## triclinic ZnCd3Hg2S6 [#1]
r2SCAN results
transverse speed of sound in a polycrystal: 1.804 km/s
elastic Debye temperature: 208.3 K

## monoclinic Na2ThAg2Se4(001) surface [#12], 6.9 Å thin film
HISS results
electron affinity: 2.19 eV

## trigonal ordered PtS1.5Se0.5 [#156], point defect Cu_i⁰, 36 atoms/cell
HSE06+D3(BJ) results
computed widest gap near the Fermi level: 0.385 eV
computed gap between filled and empty levels: 0.000 eV

## monoclinic Au2SiO3 [#9]
GW (G0W0 from PBEsol) results
computed band gap: 2.21 eV

## PbTe2 [Pa-3], (001) surface, 15.3 Å film
HSEsol results
electron affinity: 3.66 eV

## NbVB [I4/mmm], (001) surface, 6.5 Å film
HSE06 results
computed band gap: 0.00 eV

## trigonal CoSi4 [#152], point defect v_Si⁰ (site 3 of 3), supercell of 30 atoms, under silicon-rich conditions
optPBE-vdW results
defect formation energy: 1.30 eV

## tetragonal Y2Pd2In [#127]
OFR2 results
computed band gap: 0.00 eV

## cubic Pd4Al(001) surface [#198], 13.2 Å thin film
HSE06 results
computed band gap: 0.00 eV

## Ca2Ni2Ge, slab model of the (100) surface, about 9 Å thick, orientation given in the ordered crystal's axes, with strontium in place of the outermost calcium
PBEsol results
work function: 2.43 eV

## Hf2Ta2V3C7 [R-3m], Zr substituting for Ta, 16.7% Zr
r2SCAN results
lattice constant a: 3.125 Å
lattice constant c: 52.86 Å
mean distance from the doped site to its 6 nearest neighbours: 2.265 Å
change in volume per atom: 0.770 %

## monoclinic ordered In0.6Ga0.4As [#5], point defect Sn_As (site 2 of 3), on 1 of 15 sublattice sites
HSE06 results
computed widest gap near the Fermi level: 0.382 eV
computed gap between filled and empty levels: 0.000 eV